First-principles data

Task: estimate the r2SCAN on HSE06 geometries result for a B atom occupying a Mg lattice site in MgO in Fm-3m (charge 0, spin 1/2, about C3v symmetry, nucleus: O with 5 Mg at 1.96 to 2.06 Å, 2.76 Å from the atom with the most spin, mean of 3 alike) (remark: in a test radical the isotropic part was over 25% off the all-electron value).
Answer: ¹⁷O isotropic hyperfine coupling constant -43.7 MHz and A$_{dip}$(¹⁷O) (A∥ = A$_{iso}$ + 2A_dip) -4.89 MHz

Q: What does DD-PBE0 on HSE06 geometries give for Au at an interstitial site in monoclinic HfO$_{2}$ in P2$_{1}$/c (charge +2, spin 1/2, about Ci symmetry, nucleus: O with 3 Hf at 2.03 to 2.14 Å, 4.75 Å from the atom with the most spin, mean of 2 alike) (remark: this charge is never the stable one)?
A: The ¹⁷O isotropic hyperfine coupling constant is -2.50 MHz, the A$_{dip}$(¹⁷O) (A∥ = A$_{iso}$ + 2A_dip) is -1.20 MHz, the nuclear quadrupole coupling constant of ¹⁷O is 0.68 MHz and the integrated spin magnetization in the atom's Voronoi volume is 0.007 electrons.

Task: estimate the r2SCAN on HSE06 geometries result for a Si-on-Hf antisite in hafnon (HfO$_{4}$Si) (charge -1, spin 1/2, about C1 symmetry, nucleus: O with 1 Si at 1.59 Å and 1 Hf at 2.08 Å, 2.7 Å from the atom with the most spin) (remark: in a test radical the isotropic part was over 25% off the all-electron value).
Answer: ¹⁷O isotropic hyperfine coupling constant -60.6 MHz and A$_{dip}$(¹⁷O) (A∥ = A$_{iso}$ + 2A_dip) -5.13 MHz

Q: What does HSE06 give for a Cu–N defect pair (Cu$_{Zn}$–N$_{O}$) in wurtzite OZn (charge +2, spin 1, about Cs symmetry, nucleus: O with 1 Cu at 1.85 Å and 3 Zn at 1.96 to 2.00 Å, 2.99 Å from the atom with the most spin, mean of 2 alike)?
A: The ¹⁷O isotropic hyperfine coupling constant is -11.2 MHz, the A$_{dip}$(¹⁷O) (A∥ = A$_{iso}$ + 2A_dip) is -6.68 MHz, the nuclear quadrupole coupling constant of ¹⁷O is -1.11 MHz, the η$_{Q}$ is 0.33, the integrated spin magnetization in the atom's Voronoi volume is 0.071 electrons and the spin-up minus spin-down s occupation in the atom's PAW sphere is 0.003 electrons.

Q: What does HSE06 give for a Be atom occupying a Si lattice site in low quartz (O$_{2}$Si) (charge -1, spin 1/2, about C1 symmetry, nucleus: O with 1 Si at 1.61 Å and 1 Be at 1.65 Å, with the most spin)?
A: The ¹⁷O isotropic hyperfine coupling constant is -43.2 MHz, the A$_{dip}$(¹⁷O) (A∥ = A$_{iso}$ + 2A_dip) is -79.3 MHz, the integrated spin magnetization in the atom's Voronoi volume is 0.496 electrons, the spin-up minus spin-down s occupation in the atom's PAW sphere is 0.009 electrons and the integrated p spin density inside the atomic PAW sphere is 0.414 electrons.

Q: What does HSE06 give for a N–H defect pair (N$_{O}$–H$_{i}$) in alpha-Al$_{2}$O$_{3}$ (charge +1, spin 1/2, about C1 symmetry, nucleus: O with 4 Al at 1.87 to 1.99 Å, 2.55 Å from the atom with the most spin)?
A: The ¹⁷O isotropic hyperfine coupling constant is -19.0 MHz, the A$_{dip}$(¹⁷O) (A∥ = A$_{iso}$ + 2A_dip) is -14.6 MHz, the nuclear quadrupole coupling constant of ¹⁷O is 2.74 MHz, the η$_{Q}$ is 0.59, the integrated spin magnetization in the atom's Voronoi volume is 0.083 electrons and the spin-up minus spin-down s occupation in the atom's PAW sphere is 0.003 electrons.

Q: What does DD-PBE0 on HSE06 geometries give for a vacancy on the O sublattice in N$_{2}$OSi$_{2}$ in Cmc2$_{1}$ (charge +1, spin 1/2, about Cs symmetry, nucleus: O with 2 Si at 1.62 to 1.63 Å, 3.62 Å from the atom with the most spin, mean of 2 alike) (remark: this charge is never the stable one)?
A: The ¹⁷O isotropic hyperfine coupling constant is -3.20 MHz, the A$_{dip}$(¹⁷O) (A∥ = A$_{iso}$ + 2A_dip) is -0.34 MHz, the nuclear quadrupole coupling constant of ¹⁷O is -5.43 MHz and the integrated spin magnetization in the atom's Voronoi volume is 0.002 electrons.

Q: What does DD-PBE0 on HSE06 geometries give for H at an interstitial site in cubic O$_{3}$Y$_{2}$ (charge 0, spin 1/2, about C3 symmetry, nucleus: O with 4 Y at 2.26 to 2.32 Å and 1 H at 2.51 Å, 2.51 Å from the atom with the most spin, mean of 3 alike) (remark: this charge is never the stable one)?
A: The ¹⁷O isotropic hyperfine coupling constant is -13.4 MHz, the A$_{dip}$(¹⁷O) (A∥ = A$_{iso}$ + 2A_dip) is -8.49 MHz, the nuclear quadrupole coupling constant of ¹⁷O is -1.00 MHz and the integrated spin magnetization in the atom's Voronoi volume is 0.047 electrons.

Q: What does DD-PBE0 on HSE06 geometries give for F on O's site in rutile TiO2 in P42/mnm (charge 0, spin 1/2, about Cs symmetry, nucleus: O with 3 Ti at 1.88 to 2.02 Å, 2.02 Å from the atom with the most spin)?
A: The ¹⁷O isotropic hyperfine coupling constant is 6.68 MHz, the A$_{dip}$(¹⁷O) (A∥ = A$_{iso}$ + 2A_dip) is -3.21 MHz and the integrated spin magnetization in the atom's Voronoi volume is 0.015 electrons.

Task: estimate the r2SCAN on HSE06 geometries result for an oxygen divacancy (V$_{O}$–V$_{O}$) in α-quartz GeO$_{2}$ (charge -1, spin 1/2, about C2 symmetry, nucleus: O with 2 Ge at 1.72 to 1.81 Å, 4.15 Å from the atom with the most spin, mean of 2 alike) (remark: in a test radical the isotropic part was over 25% off the all-electron value).
Answer: ¹⁷O isotropic hyperfine coupling constant -39.0 MHz and A$_{dip}$(¹⁷O) (A∥ = A$_{iso}$ + 2A_dip) -8.49 MHz

Q: What does DD-PBE0 on HSE06 geometries give for interstitial O in HfO$_{4}$Zr in Pc (polar orthorhombic phase, Hf and Zr in alternate (001) planes, charge -1, spin 1/2, about C1 symmetry, nucleus: O with 1 O at 2.00 Å, 2 Zr at 2.07 to 2.09 Å and 1 Hf at 2.33 Å, part of the defect, 2.0 Å from the atom with the most spin) (remark: this charge is never the stable one)?
A: The ¹⁷O isotropic hyperfine coupling constant is -80.3 MHz, the A$_{dip}$(¹⁷O) (A∥ = A$_{iso}$ + 2A_dip) is -61.9 MHz, the nuclear quadrupole coupling constant of ¹⁷O is -6.28 MHz and the integrated spin magnetization in the atom's Voronoi volume is 0.379 electrons.

Q: What does r2SCAN on HSE06 geometries give for a Ti atom occupying a Zr lattice site in baddeleyite (O$_{2}$Zr) (charge -2, spin 1, about C1 symmetry, nucleus: O with 3 Zr at 2.10 to 2.22 Å and 1 Ti at 2.25 Å, 2.25 Å from the atom with the most spin) (remark: in a test radical the isotropic part was over 25% off the all-electron value)?
A: The ¹⁷O isotropic hyperfine coupling constant is -0.19 MHz and the A$_{dip}$(¹⁷O) (A∥ = A$_{iso}$ + 2A_dip) is -1.37 MHz.